With DFT-r2SCAN, we obtain for hexagonal Al$_3$PdRh$_2$Zr$_3$ (P$\bar{6}$2m) a bulk modulus B of 155 GPa.

With EAM (force field), we obtain for orthorhombic CoFeNi$_5$Pt (Immm) a bulk modulus B of 190 GPa.

Calculations on hexagonal Al$_3$CoSc$_3$Sn$_2$ (P$\bar{6}$2m) with MACE-MPA-0 (machine-learned potential) yield a bulk modulus B of 81 GPa.

Calculations on monoclinic Al$_2$CaO$_5$Sr (Cm) with rigid-ion Morse (force field) yield a bulk modulus B of 143 GPa.

With PET-OMat-S (machine-learned potential), we obtain for BaMgS2 (Pmmn) a bulk modulus B of 49 GPa.

Calculations on Ti4CuNi (P4/mmm) with DFT-PBEsol yield a bulk modulus B of 145 GPa.

Calculations on tetragonal Fe$_4$Hf$_5$Pd (P4/mmm) with DFT-PBEsol yield a bulk modulus B of 182 GPa.

With SevenNet-0 (machine-learned potential), we obtain for tetragonal AgCu$_3$NiRh (I4/mmm) a bulk modulus B of 154 GPa.